Calculated properties

| formula | system | method | remark | result |
|---|---|---|---|---|
| hydrogen-covered 4H-SiC(0001) | reaction H* + H* → H2(g) (recombinative desorption) at two neighbouring top atoms (Si-H and Si-H), 0.98 nm² cell | ωB97M-V//r2SCAN+rVV10 | not checked against measurements | reaction energy (to the separated products) 3.65 eV |
| amorphous TiO2 surface with an OH density of 4.1 nm⁻² | reaction [C4H9O3P]H* + MoO2Cl2 → [C4H9O3P]MoO2Cl* + HCl at a full inhibitor layer of butylphosphonic acid (bound by BuPO3H2 + OH* → PC4H10O3* + H2O; 3.4 per nm²), 1.46 nm² cell | ωB97M-V//r2SCAN+rVV10 | not checked against measurements; a chelated product may be lower; one patch of a glass that a learned potential made; the separated products may be too high | reaction energy (from the separated reactants to the separated products) 0.31 eV |
| elementary step RuH2(PF3)2* → RuH2(PF3)* + PF3* over the Al termination of RuAl(100) covered by an additional 7.4 Al atoms per nm² | 1.07 nm² cell | RPBE//rev-vdW-DF2 | this method puts whole depositions too far uphill | reaction energy (each species adsorbed separately) 0.15 eV |
| model native oxide of Cu: Cu2O(100), bridging OH coverage 5.6 per nm² | reaction Ru(tmm)(CO)3 → C7H5O3Ru* + H* (by C-H scission; Ru(tmm)(CO)3 = tricarbonyl(trimethylenemethane)ruthenium), 1.43 nm² cell | r2SCAN+rVV10 | not checked against measurements | reaction energy (from the separated reactants to the adsorbed products, with the surface annealed) -0.29 eV |
| GeS2 with an amorphous structure | reaction Ge-S + H2O → Ge-OH + H-S of one molecule with one Ge-S bond, mean over 3 typical bonds | r2SCAN+rVV10 | this method missed its lab check on reaction energies; a learned potential made the glass | reaction energy (from the free gas and the empty glass, negative if favourable) 0.33 eV |
| elementary step SiF2CH3* + * → SiFCH3* + F* on C54-TiSi2(111) with Si termination | - | rev-vdW-DF2 | not checked against measurements | reaction energy (each species adsorbed separately) 0.26 eV |
| bare W(110) | reaction SiMe2(nOct)(NMe2) → SiC11H26N* + CH3* (SiMe2(nOct)(NMe2) = (dimethylamino)dimethyl(octyl)silane), 1.48 nm² cell | RPBE//r2SCAN+rVV10 | not checked against measurements | reaction energy (from the separated reactants to the adsorbed products, with the surface annealed) 0.30 eV |
| monoclinic ZrO2(-111) ALD starting surface with 4.5 bridging hydroxyls (OH) per nm² | reaction O-H* + O-Zr(NMe2)3* → (O)2Zr(NMe2)2* + HNMe2 (later ligand exchange; following O-H* + Zr(NMe2)4 → O-Zr(NMe2)3* + HNMe2; the grafted Zr is bonded to two O of the surface), 1.33 nm² cell | HSE06-D3(BJ)//r2SCAN+rVV10 | not checked against measurements; other bonds change too | reaction energy (to the separated products) 1.54 eV; desorption energy of the gaseous product 0.88 eV |
| SiOCH model surface of methylated a-SiO2 (2.8 Si-CH3/nm², 1.4 OH/nm²) | reaction O-H* + GeCl4 → O-GeCl3* + HCl, 1.45 nm² cell | HSE06-D3(BJ)//r2SCAN+rVV10 | not checked against measurements; one patch of a glass that a learned potential made; the slab may have a lower form | reaction energy (from the separated reactants to the adsorbed products) -0.36 eV; reaction energy (from the separated reactants to the separated products) -0.05 eV; desorption energy of the gaseous product 0.31 eV |
| reaction cyclo[C(CH2CH3)(SiH)CHCHCHCH]* → cyclo[C(CH2CH3)(Si)CHCHCHCH]* + H* on Ni/Si-terminated NiSi(010) (axes b < a < c) | - | optB88-vdW//rev-vdW-DF2 | not checked against measurements | reaction energy (each species adsorbed separately) 0.02 eV |
| reaction Mo(N(CH3)2)2(NH)* → Mo(N(CH3)2)2N* + H* on Mo/N-terminated β-Mo2N(001) | - | rev-vdW-DF2 | this method puts whole depositions too far uphill | reaction energy (each species adsorbed separately) -0.49 eV |
| the reaction cyclo[C(C(C)(CH))CHCHC(CH2)CHCH]* + O* → cyclo[C(C(C)2)CHCHC(CH2)CHCH]* + OH* on Ru(0001) | - | rev-vdW-DF2 | not checked against measurements | reaction energy (each species adsorbed separately) 0.62 eV |